First-principles data

We ran r²SCAN on the bismuth titanium oxide Bi₂TiO₅ in Cmc2₁ (for T = 300 K) and found that its phonon frequency below which 50% of the heat is carried is 38 cm⁻¹ and its phonon frequency below which 90% of the heat is carried is 502 cm⁻¹.
When TaAg₃Se₂S₂ in Cmm2 is calculated with r2SCAN and r2SCAN+rVV10, the electronic dielectric constant is 4.89, the ionic contribution to the dielectric constant is 0.36, the optical refractive index is 2.21, the birefringence is 0.031, the normal-incidence reflectivity from ε∞ is 0.142 and the electronic polarizability αe is 30.3 Å³ per formula unit.
We ran r²SCAN on BaCa2F6 in C2/m and found that its rms displacement of F along the a axis at 298 K is 0.150 angstrom, its b-axis RMS displacement of F at 298 K is 0.163 angstrom and its F c-axis RMS displacement at 298 K is 0.148 angstrom.
When conduction-band electrons in tetragonal strontium magnesium tungstate is calculated with HSE06 + SOC, the max. power factor/τ (T = 300 K) is 25 ×10¹⁰ W/(m K² s), the max. power factor/τ (T = 600 K) is 49 ×10¹⁰ W/(m K² s) and the max. power factor/τ (T = 900 K) is 58 ×10¹⁰ W/(m K² s).
When the strontium zinc sulfide Sr₂ZnS₃ in Pnma is calculated with r²SCAN, the NN Zn–S separation is 2.32 angstrom and the NN Sr–S separation is 2.94 angstrom.
We ran r²SCAN on Bi₄CaSi₃O₁₃ in P6₃ and found that its average on-site harmonic force constant for calcium is 118 N/m, its average on-site harmonic force constant for bismuth is 184 N/m, its average on-site harmonic force constant for silicon is 714 N/m and its average on-site harmonic force constant for oxygen is 246 N/m.
We ran r2SCAN + SOC on half-Heusler IrTiAs (remark: The undoped crystal's own electrons and holes change the coefficient by 10 μV/K or more up to 10¹⁸ per cm³ at 900 K, and the second set's often at heavier doping and lower temperature too. Those values hang on the gap, and on giving electrons and holes the same relaxation time. r2SCAN usually makes a gap too narrow. HSE06 gives these bands a gap of 1.42 eV) and found that its intrinsic electron or hole concentration at 600 K is 7.5e+15 cm⁻³ and its intrinsic electron or hole concentration at 900 K is 5e+17 cm⁻³.
When ordered W₀.₅Mo₀.₅F₃ in R-3 is calculated with r2SCAN+U, the specific heat cv at 298 K is 0.424 J/(g K).
We ran r2SCAN+U and HSE06 on the cobalt manganese chromium oxide CoMnCr₂O₆ in R3 (remark: signs depend on the cell's orientation) and found that its piezoelectric coefficient e11 is 0.22 C/m², its piezoelectric coefficient e14 is 0.17 C/m², its piezoelectric coefficient e15 is 0.17 C/m², its piezoelectric coefficient e22 is 0.05 C/m², its piezoelectric coefficient e31 is 0.23 C/m² and its piezoelectric coefficient e33 is 0.01 C/m².
When conduction-band electrons in SnHgCu₂Se₂S₂ in C2 is calculated with r2SCAN + SOC (remark: The undoped crystal's own electrons and holes change the coefficient by 10 μV/K or more up to 10¹⁸ per cm³ at 300 K, up to 10¹⁹ at 600 K and up to 10¹⁹ at 900 K, and the second set's often at heavier doping and lower temperature too. Those values hang on the gap, and on giving electrons and holes the same relaxation time. r2SCAN can close a real gap. HSE06 gives these bands a gap of 0.49 eV), the S at carrier concentration 1e+18 cm⁻³ and T = 300 K is -59 uV/K, the S at carrier concentration 1e+19 cm⁻³ and T = 300 K is -62 uV/K and the S at carrier concentration 1e+20 cm⁻³ and T = 300 K is -46 uV/K.
When monocarboaluminate (Ca₄Al₂(CO₃)(OH)₁₂·5H₂O) is calculated with r2SCAN+rVV10 and r2SCAN, the Raman shift Δν̃ of the most intense peak is 3171 cm⁻¹, the integrated intensity of the strongest Raman line as a percentage of the total is 7, the scattering efficiency of the strongest Raman line is 18 ×10⁻⁹ per cm per sr, the sum of the scattering efficiencies of all Raman lines is 240 ×10⁻⁹ per cm per sr and the directionally averaged high-frequency permittivity is 2.50.
When p-type carriers in AlAgP₂Se₆ in C2 is calculated with HSE06 + SOC, the S at carrier concentration 1e+18 cm⁻³ and T = 300 K is 448 uV/K, the S at carrier concentration 1e+19 cm⁻³ and T = 300 K is 255 uV/K, the S at carrier concentration 1e+20 cm⁻³ and T = 300 K is 110 uV/K and the S at carrier concentration 1e+21 cm⁻³ and T = 300 K is 80 uV/K.
We ran r²SCAN on the molybdenum boride Mo₃B₂ in P4/mbm and found that its one-dimensional rms displacement of Mo atoms at 298 K is 0.051 angstrom and its one-dimensional rms displacement of B atoms at 298 K is 0.065 angstrom.
We ran r²SCAN on the gadolinium tin sulfide Gd₂SnS₅ in Pbam (for T = 300 K) and found that its grain-interior phonon thermal conductivity parallel to a at 100 nm grain size is 1.7 W m⁻¹ K⁻¹, its phonon thermal conductivity in the b direction inside one 100 nm grain is 2.2 W m⁻¹ K⁻¹ and its κL along c in a single 100 nm grain is 3.4 W m⁻¹ K⁻¹.
We ran r²SCAN on BaNb2O6 in Pmma (remark: has imaginary modes) and found that its electronic dielectric constant is 5.25, its optical refractive index is 2.29, its birefringence is 0.304, its normal-incidence reflectivity from ε∞ is 0.154, its electronic polarizability αe is 17.8 Å³ per formula unit and its max. polar LO freq. is 897 cm⁻¹.
When ordered Sn₀.₅Ge₀.₅Se in Pmc2₁ (for T = 300 K) is calculated with r2SCAN+rVV10, the median group velocity vg of the heat carriers in the most thermally resistive direction is 1.3 km s⁻¹ and the median heat-carrier lifetime in the least thermally conductive direction is 19 ps.